DFT results

compound; space group; theory; result
ThPSe; P4/nmm; DFT-r2SCAN; "unscreened Drude plasma energy 4.77 eV; minimum unscreened plasma energy over polarizations 0.92 eV; ħω of the lowest plasmon 17.32 eV; absorptance averaged over the solar spectrum in the opaque limit 54 %; VLT (10 nm film) 62 %; hyperbolic bandwidth 1.11 eV"
Ag₄Zn₃Al; I4/mmm; DFT-r2SCAN; "unscreened Drude plasma energy 8.63 eV; ħω of the lowest plasmon 10.24 eV; quasi-static Q_LSPR (−ε_1/ε_2) at 633 nm 0.94; absorptance averaged over the solar spectrum in the opaque limit 21 %; VLT (10 nm film) 25 %; hyperbolic bandwidth 0.00 eV"
RhPt₂; P3̄m1; DFT-r2SCAN; "unscreened Drude plasma energy 6.74 eV; minimum unscreened plasma energy over polarizations 5.34 eV; quasi-static Q_LSPR (−ε_1/ε_2) at 633 nm 1.1; absorptance averaged over the solar spectrum in the opaque limit 19 %; VLT (10 nm film) 16 %; hyperbolic bandwidth 0.00 eV"
KNi(CO3)2; R-3; r²SCAN+U; "unscreened Drude plasma energy 1.37 eV; minimum unscreened plasma energy over polarizations 0.10 eV; ħω of the lowest plasmon 0.97 eV; width of the transparent region above the plasmon frequency 0.09 eV; absorptance averaged over the solar spectrum in the opaque limit 88 %; VLT (10 nm film) 92 %"
ZrPt4Al3; R-3m; DFT-r2SCAN; "unscreened Drude plasma energy 4.62 eV; minimum unscreened plasma energy over polarizations 3.95 eV; ħω of the lowest plasmon 20.24 eV; quasi-static Q_LSPR (−ε_1/ε_2) at 633 nm 0.28; absorptance averaged over the solar spectrum in the opaque limit 38 %; VLT (10 nm film) 27 %"
Nb₁₄AlSn; P4/mmm; DFT-r2SCAN; "unscreened Drude plasma energy 4.64 eV; minimum unscreened plasma energy over polarizations 4.51 eV; ħω of the lowest plasmon 20.46 eV; quasi-static Q_LSPR (−ε_1/ε_2) at 633 nm 0.30; absorptance averaged over the solar spectrum in the opaque limit 35 %; VLT (10 nm film) 20 %"
Y₃Ru₂Cu; P4/mmm; DFT-r2SCAN; "unscreened Drude plasma energy 4.61 eV; minimum unscreened plasma energy over polarizations 4.16 eV; ħω of the lowest plasmon 11.67 eV; quasi-static Q_LSPR (−ε_1/ε_2) at 633 nm 0.05; absorptance averaged over the solar spectrum in the opaque limit 40 %; VLT (10 nm film) 28 %"
NiRh3Al4; P4/mmm; DFT-r2SCAN; "unscreened Drude plasma energy 4.83 eV; minimum unscreened plasma energy over polarizations 4.17 eV; ħω of the lowest plasmon 20.01 eV; quasi-static Q_LSPR (−ε_1/ε_2) at 633 nm 0.10; absorptance averaged over the solar spectrum in the opaque limit 44 %; VLT (10 nm film) 35 %"
Y₂Pt₃AlSi₄; P4̄m2; DFT-r2SCAN; "unscreened Drude plasma energy 4.56 eV; minimum unscreened plasma energy over polarizations 2.94 eV; ħω of the lowest plasmon 17.77 eV; absorptance averaged over the solar spectrum in the opaque limit 46 %; VLT (10 nm film) 30 %; hyperbolic bandwidth 0.00 eV"
Y₃Cu₂; Cmmm; DFT-r2SCAN; "unscreened Drude plasma energy 3.02 eV; minimum unscreened plasma energy over polarizations 2.53 eV; ħω of the lowest plasmon 12.22 eV; quasi-static Q_LSPR (−ε_1/ε_2) at 633 nm 0.40; absorptance averaged over the solar spectrum in the opaque limit 41 %; VLT (10 nm film) 38 %"
Sr3Rh4Si4; I-43m; DFT-r2SCAN; "unscreened Drude plasma energy 2.18 eV; ħω of the lowest plasmon 14.22 eV; quasi-static Q_LSPR (−ε_1/ε_2) at 633 nm 0.03; absorptance averaged over the solar spectrum in the opaque limit 46 %; VLT (10 nm film) 40 %; ⟨ε_2^inter⟩ (800–2500 nm) 42"
Pd₄Pt₅Al₄; I4/m; DFT-r2SCAN; "unscreened Drude plasma energy 4.01 eV; minimum unscreened plasma energy over polarizations 3.58 eV; ħω of the lowest plasmon 18.95 eV; quasi-static Q_LSPR (−ε_1/ε_2) at 633 nm 0.33; absorptance averaged over the solar spectrum in the opaque limit 37 %; VLT (10 nm film) 24 %"
Li₄BaAg₂; P4₂/mnm; DFT-r2SCAN; "unscreened Drude plasma energy 3.70 eV; minimum unscreened plasma energy over polarizations 3.61 eV; ħω of the lowest plasmon 4.80 eV; width of the transparent region above the plasmon frequency 0.00 eV; quasi-static Q_LSPR (−ε_1/ε_2) at 633 nm 2.1; absorptance averaged over the solar spectrum in the opaque limit 27 %"
V₃FeRu₄; R3̄m; DFT-r2SCAN; "unscreened Drude plasma energy 3.37 eV; minimum unscreened plasma energy over polarizations 3.20 eV; ħω of the lowest plasmon 10.66 eV; absorptance averaged over the solar spectrum in the opaque limit 37 %; VLT (10 nm film) 11 %; hyperbolic bandwidth 0.00 eV"
Sc₃GeN; Cmcm; DFT-r2SCAN; "unscreened Drude plasma energy 3.38 eV; minimum unscreened plasma energy over polarizations 1.42 eV; ħω of the lowest plasmon 14.55 eV; absorptance averaged over the solar spectrum in the opaque limit 55 %; VLT (10 nm film) 37 %; hyperbolic bandwidth 0.00 eV"
ScTi₄Co₅; P4/mmm; DFT-r2SCAN; "unscreened Drude plasma energy 3.93 eV; minimum unscreened plasma energy over polarizations 3.61 eV; ħω of the lowest plasmon 15.45 eV; absorptance averaged over the solar spectrum in the opaque limit 49 %; VLT (10 nm film) 20 %; hyperbolic bandwidth 0.00 eV"
Mg2AgAu4Sn; R-3m; DFT-r2SCAN; "unscreened Drude plasma energy 7.05 eV; minimum unscreened plasma energy over polarizations 6.89 eV; quasi-static Q_LSPR (−ε_1/ε_2) at 633 nm 0.92; absorptance averaged over the solar spectrum in the opaque limit 22 %; VLT (10 nm film) 18 %; hyperbolic bandwidth 0.00 eV"
Sc₂SbSe; Pnma; DFT-r2SCAN; "unscreened Drude plasma energy 2.08 eV; minimum unscreened plasma energy over polarizations 1.51 eV; ħω of the lowest plasmon 17.23 eV; absorptance averaged over the solar spectrum in the opaque limit 60 %; VLT (10 nm film) 40 %; hyperbolic bandwidth 0.00 eV"
ScHf₂Zr₇; Immm; DFT-r2SCAN; "unscreened Drude plasma energy 3.06 eV; minimum unscreened plasma energy over polarizations 2.60 eV; ħω of the lowest plasmon 8.38 eV; quasi-static Q_LSPR (−ε_1/ε_2) at 633 nm 0.04; absorptance averaged over the solar spectrum in the opaque limit 40 %; VLT (10 nm film) 21 %"
LaAg6Si2; P4/mmm; DFT-r2SCAN; "unscreened Drude plasma energy 4.90 eV; minimum unscreened plasma energy over polarizations 4.60 eV; ħω of the lowest plasmon 10.57 eV; quasi-static Q_LSPR (−ε_1/ε_2) at 633 nm 0.29; absorptance averaged over the solar spectrum in the opaque limit 36 %; VLT (10 nm film) 30 %"
Ca₂NiZn; Amm2; DFT-r2SCAN; "unscreened Drude plasma energy 4.30 eV; minimum unscreened plasma energy over polarizations 3.26 eV; ħω of the lowest plasmon 5.83 eV; quasi-static Q_LSPR (−ε_1/ε_2) at 633 nm 0.41; absorptance averaged over the solar spectrum in the opaque limit 36 %; VLT (10 nm film) 35 %"
Y5Te6; C2/m; r²SCAN+rVV10; "unscreened Drude plasma energy 3.83 eV; minimum unscreened plasma energy over polarizations 3.50 eV; ħω of the lowest plasmon 1.59 eV; width of the transparent region above the plasmon frequency 0.34 eV; absorptance averaged over the solar spectrum in the opaque limit 60 %; VLT (10 nm film) 74 %"
Pr3InO; Pm-3m; DFT-r2SCAN; "unscreened Drude plasma energy 3.98 eV; ħω of the lowest plasmon 8.02 eV; quasi-static Q_LSPR (−ε_1/ε_2) at 633 nm 0.00; absorptance averaged over the solar spectrum in the opaque limit 44 %; VLT (10 nm film) 21 %; ⟨ε_2^inter⟩ (800–2500 nm) 21"
La₂CoAu; R3̄m; DFT-r2SCAN; "unscreened Drude plasma energy 3.33 eV; minimum unscreened plasma energy over polarizations 3.17 eV; ħω of the lowest plasmon 11.42 eV; quasi-static Q_LSPR (−ε_1/ε_2) at 633 nm 0.29; absorptance averaged over the solar spectrum in the opaque limit 38 %; VLT (10 nm film) 20 %"
ZrNbAu; P4/nmm; DFT-r2SCAN; "unscreened Drude plasma energy 4.63 eV; minimum unscreened plasma energy over polarizations 3.87 eV; ħω of the lowest plasmon 14.06 eV; absorptance averaged over the solar spectrum in the opaque limit 43 %; VLT (10 nm film) 21 %; hyperbolic bandwidth 0.00 eV"
Sr₃YSe₄; Cmmm; r²SCAN+rVV10; "unscreened Drude plasma energy 3.22 eV; minimum unscreened plasma energy over polarizations 3.05 eV; ħω of the lowest plasmon 1.45 eV; width of the transparent region above the plasmon frequency 2.17 eV; absorptance averaged over the solar spectrum in the opaque limit 71 %; VLT (10 nm film) 94 %"
V₆Ga₂Al; P1̄; DFT-r2SCAN; "unscreened Drude plasma energy 2.97 eV; minimum unscreened plasma energy over polarizations 2.49 eV; ħω of the lowest plasmon 18.94 eV; absorptance averaged over the solar spectrum in the opaque limit 41 %; VLT (10 nm film) 19 %; hyperbolic bandwidth 0.00 eV"
Ti₄SiN₂; Cmcm; DFT-r2SCAN; "unscreened Drude plasma energy 3.03 eV; minimum unscreened plasma energy over polarizations 2.06 eV; ħω of the lowest plasmon 15.93 eV; quasi-static Q_LSPR (−ε_1/ε_2) at 633 nm 0.09; absorptance averaged over the solar spectrum in the opaque limit 43 %; VLT (10 nm film) 28 %"
Ca₂Pt₄InSb₃; P4̄m2; DFT-r2SCAN; "unscreened Drude plasma energy 4.80 eV; minimum unscreened plasma energy over polarizations 4.54 eV; ħω of the lowest plasmon 13.32 eV; quasi-static Q_LSPR (−ε_1/ε_2) at 633 nm 0.35; absorptance averaged over the solar spectrum in the opaque limit 42 %; VLT (10 nm film) 39 %"
Pd4Cu2Ag3; C2/m; DFT-r2SCAN; "unscreened Drude plasma energy 5.84 eV; minimum unscreened plasma energy over polarizations 5.53 eV; quasi-static Q_LSPR (−ε_1/ε_2) at 633 nm 0.48; absorptance averaged over the solar spectrum in the opaque limit 35 %; VLT (10 nm film) 29 %; hyperbolic bandwidth 0.00 eV"
LaPtSiN; P4/nmm; DFT-r2SCAN; "unscreened Drude plasma energy 3.50 eV; minimum unscreened plasma energy over polarizations 3.42 eV; ħω of the lowest plasmon 14.40 eV; absorptance averaged over the solar spectrum in the opaque limit 61 %; VLT (10 nm film) 49 %; hyperbolic bandwidth 0.00 eV"
Ba₂Zn₄Sn₃Ge; P4̄m2; DFT-r2SCAN; "unscreened Drude plasma energy 4.62 eV; minimum unscreened plasma energy over polarizations 2.29 eV; ħω of the lowest plasmon 11.54 eV; absorptance averaged over the solar spectrum in the opaque limit 43 %; VLT (10 nm film) 18 %; hyperbolic bandwidth 0.31 eV"